DFT results

orthorhombic V2ZrTaW4Si4 [Amm2, orthorhombic] by optB86b-vdW (remark: doubtful: it includes the strain energy of another functional's geometry) -> energy of formation -0.3 eV per atom
tetragonal Ba5Pt2Sn [I4/mcm, tetragonal] by PBEsol -> energy of formation -0.7 eV per atom
BaZnSb2 [P4/nmm] by rev-vdW-DF2 -> energy of formation -0.6 eV per atom
tetragonal Sn4PbSe5 [I4/m, tetragonal] by PET-OMat-S (machine-learned potential) -> energy of formation -0.5 eV per atom
Cu3SbTe4 [C2/m] by PBEsol -> energy of formation 0.0 eV per atom
cubic LaMn2 [Fd-3m, cubic] by vdW-DF (remark: not the ground state) -> energy of formation 0.3 eV per atom
HfTi2S6 [P-31m] by r²SCAN+D3(BJ) -> energy of formation -1.7 eV per atom
La5Y3Sb8 [R-3m] by r2SCAN -> energy of formation -1.5 eV per atom